An H on metal at an O vacancy holding two H (charge 0) in amorphous Ga-Zn oxide (Ga:Zn = 2:1) was studied in LAK on r²SCAN geometries (remark: such values missed their lab check, which had only other elements; a learned potential made the glass), where its ²H C_Q magnitude (mean of 4 sites) equals 0.087 MHz, its smallest absolute ²H quadrupole coupling constant C_Q among 4 sites equals 0.074 MHz, its largest absolute ²H quadrupole coupling constant C_Q among 4 sites equals 0.100 MHz and its variability (1 SD) in the magnitude of the ²H QCC (C_Q) across 4 sites equals 0.012 MHz. Within PBE0-D3(BJ)//ωB97X-D3(BJ), the gas-phase ion-pair formation e⁻ + MoCl3(NH2) → MoCl3⁺ + NH2⁻ + e⁻ (remark: not checked against measurements) is found to have a thermochemical onset at 0 K of 11.47 eV.